formula & symmetry & functional & remark & Γ-point LO phonon wavenumber [cm⁻¹] \\
\hline
scheelite-type strontium molybdate(VI) & No. 88 & DFT-LDA & the highest of several in any direction & 919 \\
scheelite calcium wolframate & - & BLYP & the highest of several in any direction & 854 \\